Simulation summary

Crystal	Case	Functional	Remark	Reactant adsorption energy (negative if bound) [eV]	Final-state energy with the by-product desorbed, referenced to the isolated reactants [eV]	Reaction energy ΔE from non-interacting reactants to adsorbed products, desorption not included [eV]	ΔE for desorption of the volatile product [eV]
α-cristobalite SiO2(101) with 4.9 single silanols per nm²	reaction O-H* + B(OiPr)3 → O-B(OiPr)2* + iPrOH (first ligand exchange), 1.63 nm² cell	RPBE//r2SCAN+rVV10	not checked against measurements	0.40	0.09	0.05	0.04